First-principles data

Calculations on Si-N bond breaking by acid hydrolysis (H<sub>3</sub>O⁺ in water, Si3N4 cluster model Si(NH<sub>2</sub>)F<sub>2</sub>-NHSiH<sub>3</sub>) (associative pathway, 3 additional explicit waters, etchant concentration 1 mol/L) with DLPNO-CCSD(T)/CBS//B3LYP-D4 plus ωB97M-V/SMD solvation (remark: this method missed its lab check; the change with temperature is unreliable; probably overstates the barrier, as another protonated group would leave first; ωB97M-V's Si-N barriers are far below those from measured etch rates) yield a log10 of the Eyring rate per bond in s⁻¹ (80 °C, 1 mol/L of etchant) of 6.3 and a log10 of the Eyring rate per bond in s⁻¹ (160 °C, 1 mol/L of etchant) of 6.0.

Calculations on the aqueous cleavage of the Mo-O bond of MoO2(OH)-OMoO2OH (a cluster model of MoO3) by NH2OH (by its O) (3 further explicit waters, etchant at 1 mol/L, a path on which the metal first binds the new group) with PBE0-D3(BJ)/SMD//B3LYP-D4 (remark: this method missed its lab check; the change with temperature is unreliable; rough, as its top isn't a saddle; the metal has fewer neighbors than in many solids, so may react far more easily than its film; the metal may hold too few waters; ωB97M-V's barriers on metals are below measured ones; forms with a further bridge, which can be much lower, were left out) yield a log10 of the Eyring rate per bond in s⁻¹ (80 °C, 1 mol/L of etchant) of 4.8.

Calculations on Si-O bond breaking by HF in the water-solvated Si(CH<sub>3</sub>)<sub>2</sub>(OH)-OH cluster model of a low-permittivity organosilicate (associative pathway, 3 additional explicit waters, etchant concentration 1 mol/L) with DLPNO-CCSD(T)/CBS//B3LYP-D4 plus ωB97M-V/SMD solvation (remark: this method missed its lab check; the change with temperature is unreliable) yield a log10 of the Eyring rate per bond in s⁻¹ (80 °C, 1 mol/L of etchant) of -3.3.

With PBE0-D3(BJ)/SMD//B3LYP-D4, we obtain for the aqueous cleavage of the Si-O bond of Si(OSiH3)2F-OSiH3 (a cluster model of SiO2) by H3PO4 with H3O⁺ (3 further explicit waters, etchant at 1 mol/L, its parts already together, associative path) (remark: this method missed its lab check; the change with temperature is unreliable) a log10 of the Eyring rate per bond in s⁻¹ (80 °C, 1 mol/L of preassociated etchant) of 2.0 and a log10 of the Eyring rate per bond in s⁻¹ (160 °C, 1 mol/L of preassociated etchant) of 2.0.

With PBE0-D3(BJ)/SMD//B3LYP-D4, we obtain for hydrolytic Si–N scission mediated by aqueous H<sub>3</sub>PO<sub>4</sub> in a Si(NH<sub>2</sub>)F<sub>2</sub>-N(SiH<sub>3</sub>)<sub>2</sub> cluster representing silicon nitride (associative pathway, 3 additional explicit waters, etchant concentration 1 mol/L) (remark: this method missed its lab check; the change with temperature is unreliable; probably overstates the barrier, as another protonated group would leave first; ωB97M-V's Si-N barriers are far below those from measured etch rates) a log10 of the Eyring rate per bond in s⁻¹ (80 °C, 1 mol/L of etchant) of 5.0 and a log10 of the Eyring rate per bond in s⁻¹ (160 °C, 1 mol/L of etchant) of 5.6.

With r2SCAN-D4/SMD//B3LYP-D4, we obtain for the aqueous oxidation of the Si-Si bond of SiH2(OH)-Si(SiH3)(GeH3)2 (a cluster model of SiGe) by peracetic acid (stepwise oxidation mechanism, 3 additional explicit waters, etchant concentration 1 mol/L) (remark: this method missed its lab check; the change with temperature is unreliable) a log10 of the Eyring rate per bond in s⁻¹ (80 °C, 1 mol/L of etchant) of 0.3.

With PBE0-D3(BJ)/SMD//B3LYP-D4, we obtain for the aqueous cleavage of the Si-C bond of Si(OSiH3)2(OH)-CH3 (a cluster model of a low-k organosilicate) by HF (3 further explicit waters, etchant at 1 mol/L, associative path) (remark: this method missed its lab check; the change with temperature is unreliable) a log10 of the Eyring rate per bond in s⁻¹ (80 °C, 1 mol/L of etchant) of -13.9.

With PBE0-D3(BJ)/SMD//B3LYP-D4, we obtain for aqueous Ge–O bond hydrolysis in the SiGe oxide cluster model Ge(OH)<sub>2</sub>F-OSiH<sub>3</sub> (neat H₂O, associative path, 3 added explicit H₂O) (remark: this method missed its lab check; the change with temperature is unreliable) a log10 of the Eyring rate per bond in s⁻¹ (80 °C, in pure water) of 7.7 and a log10 of the Eyring rate per bond in s⁻¹ (160 °C, in pure water) of 7.1.